Within DFT-PBEsol, ordered Mg0.2Cd0.8O (C2/m, No. 12) is found to have a density of states within about 0.4 eV of the Fermi level of 0.024 states/eV per atom.
Within r2SCAN+SOC, a neutral Ru vacancy (next to 1 Nb, 8 Ru and 3 Ta) in TaNbRu6 (C2/m) (32-atom cell) is found to have a density of states within about 0.4 eV of the Fermi level of 1.009 states/eV per atom.
Aluminum at the nickel position in CoIn2Ni (P4/mmm, No. 123) (12.5% Al-doped) was studied in DFT-PBEsol, where its density of states within about 0.4 eV of the Fermi level equals 0.587 states/eV per atom, its spin polarisation near the Fermi level equals -14.50 %, its net spin moment of the cell equals 4.658 μB and its largest spin moment on one atom equals 0.626 μB.
Within DFT (r2SCAN), a neutral gold vacancy defect (next to 12 Au) in Au7Cr (Fm-3m, No. 225) (supercell size: 32 atoms) is found to have a density of states within about 0.4 eV of the Fermi level of 0.300 states/eV per atom, a spin polarisation near the Fermi level of 4.86 %, a net spin moment of the cell of 17.99 μB and a largest spin moment on one atom of 3.910 μB.
ordered Sn0.2Ge0.8 (Imm2, No. 44) was studied in DFT-PBE, where its density of states within about 0.4 eV of the Fermi level equals 0.075 states/eV per atom.
Pt substituting for Co (next to 2 Co, 4 Fe and 6 Ni) in Fe2Co3Ni3 (Pmmm) (16.7% Pt) was studied in DFT-PBE (remark: doubtful: the average over energy may be far from the value at the Fermi level itself, and can even change the other way), where its density of states within about 0.4 eV of the Fermi level equals 0.856 states/eV per atom.
Within r2SCAN+rVV10, yttrium at the hafnium position in C15 HfV2 (Fd-3m, No. 227) (1 out of 8) is found to have a density of states within about 0.4 eV of the Fermi level of 1.668 states/eV per atom.
O substituting for N (next to 6 Hf) in Hf3ZrN4 (Pm-3m) (1 in 16) was studied in DFT (LDA), where its density of states within about 0.4 eV of the Fermi level equals 0.295 states/eV per atom.
Within PBE+D3(BJ), BaCa5LiN2Na (Amm2, No. 38) is found to have a density of states within about 0.4 eV of the Fermi level of 0.602 states/eV per atom.
O substituting for B in Co2B (I4/mcm) (1 in 8) was studied in DFT (r2SCAN), where its density of states within about 0.4 eV of the Fermi level equals 0.732 states/eV per atom, its spin polarisation near the Fermi level equals -55.77 %, its net spin moment of the cell equals 21.73 μB and its largest spin moment on one atom equals 1.643 μB.
Sc substituting for Hf in Hf2Zr3Al (R32) (1 in 8) was studied in DFT-PBEsol, where its density of states within about 0.4 eV of the Fermi level equals 0.958 states/eV per atom.
Gallium at the silicon position in CaF2-type CoSi2 (1 out of 16) was studied in DFT (LDA), where its density of states within about 0.4 eV of the Fermi level equals 0.413 states/eV per atom.
Within DFT (r2SCAN), iridium at the platinum position in MnP-type PtSi (1 out of 16) is found to have a density of states within about 0.4 eV of the Fermi level of 0.224 states/eV per atom.
Within DFT-PBEsol, the neutral titanium self-interstitial in Sb2Ti (I4/mcm, No. 140) (supercell size: 24 atoms) is found to have a density of states within about 0.4 eV of the Fermi level of 0.590 states/eV per atom.
W substituting for Nb (site 2 of 2) in TiTaNb2C4 (P4mm) (1 in 8) was studied in DFT (LDA), where its density of states within about 0.4 eV of the Fermi level equals 0.345 states/eV per atom.
Within DFT (r2SCAN), Au5Sn (R32) (remark: doubtful) is found to have a density of states within about 0.4 eV of the Fermi level of 0.249 states/eV per atom.
Within DFT (r2SCAN), Bi substituting for Ge in Si2CGe (P3m1) (1 in 9) is found to have a density of states within about 0.4 eV of the Fermi level of 0.234 states/eV per atom.
Br substituting for Se (3-fold site) in Ir3Te4Se4 (P-1) (1 in 12) was studied in DFT (r2SCAN), where its density of states within about 0.4 eV of the Fermi level equals 0.341 states/eV per atom.
Within DFT-PBEsol, copper at the lithium position in FeLiP (P4/nmm, No. 129) (12.5% Cu-doped) is found to have a density of states within about 0.4 eV of the Fermi level of 0.562 states/eV per atom.
Neutral germanium on the tin site in ordered Sn0.25Ge0.75 (P63mc, No. 186) (supercell size: 32 atoms) was studied in DFT-PBE, where its density of states within about 0.4 eV of the Fermi level equals 0.098 states/eV per atom.
Within DFT-PBEsol, beta′-AgZn (Pm-3m, No. 221) (remark: doubtful) is found to have a density of states within about 0.4 eV of the Fermi level of 0.230 states/eV per atom.
A neutral oxygen vacancy defect in B1 CdO (supercell size: 32 atoms) was studied in r2SCAN+D4 (remark: doubtful: the average over energy may be far from the value at the Fermi level itself, and can even change the other way), where its density of states within about 0.4 eV of the Fermi level equals 0.022 states/eV per atom.
Germanium at the arsenic position in As2NaSn2 (R-3m, No. 166) (1 out of 14) was studied in DFT-PBEsol, where its density of states within about 0.4 eV of the Fermi level equals 0.302 states/eV per atom.
Within DFT-PBEsol, magnesium at the copper position (12-fold site) in cuprostibite (Cu2Sb) (1 out of 16) is found to have a density of states within about 0.4 eV of the Fermi level of 0.295 states/eV per atom.